1. the product complex of the gas-phase ligand exchange MoHCl4 + AlH3 → MoH2Cl3 + AlH2Cl, doublet: ωB97X-V length of the additional Mo-Al bond between the two reactants 2.94 Å, Mayer bond order of the extra molybdenum–aluminum bond connecting the two reactant fragments 0.33, length of the additional Mo-H bond between the two reactants 1.77 Å, Mayer bond order of the extra molybdenum–hydrogen bond connecting the two reactant fragments 0.57, length of the additional Cl-Al bond between the two reactants 2.21 Å, Mayer bond order of the extra chlorine–aluminum bond connecting the two reactant fragments 0.77